Q: What does r²SCAN give for CsCaPd₂H₄ (P4/mmm)?
A: The ρ(300 K) for 8 nm × 8 nm wire from r2SCAN is 9.2 μΩ·cm.

Q: What does r²SCAN give for NiCu₆H₂ (R-3m)?
A: The ρ(300 K) for 8 nm × 8 nm wire from r2SCAN is 9.3 μΩ·cm.

Task: estimate the r²SCAN result for Sc₃N₂S (P6₃/mmc).
Answer: ρ(300 K) for 8 nm × 8 nm wire from r2SCAN 22.9 μΩ·cm and ρ_ph(300 K) × density 71.8 μΩ cm g/cm³

Task: estimate the r²SCAN result for CaYCdIn (F-43m).
Answer: ρ(300 K) for 8 nm × 8 nm wire from r2SCAN 37.4 μΩ·cm

Q: What does r²SCAN give for Sc₂BC₂ (I4/mmm)?
A: The ρ(300 K) for 8 nm × 8 nm wire from r2SCAN is 19.0 μΩ·cm.

Task: estimate the r²SCAN result for LiNi₂P₂ (I4/mmm).
Answer: ρ(300 K) for 8 nm × 8 nm wire from r2SCAN 34.0 μΩ·cm

Q: What does r²SCAN give for CaCu₄Al (Cmmm)?
A: The ρ(300 K) for 8 nm × 8 nm wire from r2SCAN is 13.4 μΩ·cm.

Task: estimate the r²SCAN result for Zr₂HgN (P6₃/mmc).
Answer: ρ(300 K) for 8 nm × 8 nm wire from r2SCAN 31.5 μΩ·cm

Q: What does r²SCAN give for YbCd₂Sn (P4/mmm)?
A: The ρ(300 K) for 8 nm × 8 nm wire from r2SCAN is 28.9 μΩ·cm.

Q: What does r²SCAN give for Ni3Be2Si3 (R3m)?
A: The ρ(300 K) for 8 nm × 8 nm wire from r2SCAN is 19.2 μΩ·cm.

Task: estimate the r²SCAN result for ZrZnInAl (Pmmm).
Answer: ρ(300 K) for 8 nm × 8 nm wire from r2SCAN 26.9 μΩ·cm

Q: What does r²SCAN give for Lu₃Si₃B₂H (P-62m)?
A: The ρ(300 K) for 8 nm × 8 nm wire from r2SCAN is 55.1 μΩ·cm.

Task: estimate the r²SCAN result for MgNiAs (F-43m).
Answer: ρ(300 K) for 8 nm × 8 nm wire from r2SCAN 26.8 μΩ·cm

Q: What does r²SCAN give for rock salt ScSb (Fm-3m)?
A: The ρ(300 K) for 8 nm × 8 nm wire from r2SCAN is 62.7 μΩ·cm.

Q: What does r²SCAN give for TcRh₂ (P6₃/mmc)?
A: The ρ(300 K) for 8 nm × 8 nm wire from r2SCAN is 12.6 μΩ·cm.

Q: What does r²SCAN give for Ti₃GeN₂ (R3m)?
A: The ρ(300 K) for 8 nm × 8 nm wire from r2SCAN is 64.6 μΩ·cm.

Q: What does r²SCAN give for ZrTaNi₆ (P-6m2)?
A: The ρ(300 K) for 8 nm × 8 nm wire from r2SCAN is 28.3 μΩ·cm.

Task: estimate the r²SCAN result for NbBeB (P6₃/mmc).
Answer: ρ(300 K) for 8 nm × 8 nm wire from r2SCAN 46.3 μΩ·cm

Task: estimate the r²SCAN result for Cu₃AlSn (P-6m2).
Answer: ρ(300 K) for 8 nm × 8 nm wire from r2SCAN 22.1 μΩ·cm

Q: What does r²SCAN give for CrB-type SrGe (Cmcm)?
A: The ρ(300 K) for 8 nm × 8 nm wire from r2SCAN is 40.6 μΩ·cm.

Task: estimate the r²SCAN result for MnP-type NiSi.
Answer: ρ(300 K) for 8 nm × 8 nm wire from r2SCAN 17.0 μΩ·cm

Task: estimate the r²SCAN result for TiNbB₄ (P6/mmm).
Answer: ρ(300 K) for 8 nm × 8 nm wire from r2SCAN 16.3 μΩ·cm

Q: What does r²SCAN give for MgPd₂Ag (Fm-3m)?
A: The ρ(300 K) for 8 nm × 8 nm wire from r2SCAN is 33.0 μΩ·cm.

Q: What does r²SCAN give for LiPdH (P4/mmm)?
A: The ρ(300 K) for 8 nm × 8 nm wire from r2SCAN is 25.9 μΩ·cm.

Task: estimate the r²SCAN result for Ta4N5 (I4/m).
Answer: ρ(300 K) for 8 nm × 8 nm wire from r2SCAN 53.3 μΩ·cm

Task: estimate the r²SCAN result for RbIn₄ (I4/mmm).
Answer: ρ(300 K) for 8 nm × 8 nm wire from r2SCAN 38.2 μΩ·cm

Q: What does r²SCAN give for RbPdPb (P2₁/m)?
A: The ρ(300 K) for 8 nm × 8 nm wire from r2SCAN is 51.5 μΩ·cm.

Q: What does r²SCAN give for Pd₅ZnSe (P4/mmm)?
A: The ρ(300 K) for 8 nm × 8 nm wire from r2SCAN is 46.7 μΩ·cm.

Task: estimate the r²SCAN result for HoZn (Pm-3m).
Answer: ρ(300 K) for 8 nm × 8 nm wire from r2SCAN 58.8 μΩ·cm

Task: estimate the r²SCAN result for AcNi4Ge (P-6m2).
Answer: ρ(300 K) for 8 nm × 8 nm wire from r2SCAN 22.5 μΩ·cm

Task: estimate the r²SCAN result for LiNiH₂ (P4/mmm).
Answer: ρ(300 K) for 8 nm × 8 nm wire from r2SCAN 8.6 μΩ·cm

Q: What does r²SCAN give for ZrSiS (P4/nmm)?
A: The ρ(300 K) for 8 nm × 8 nm wire from r2SCAN is 60.1 μΩ·cm.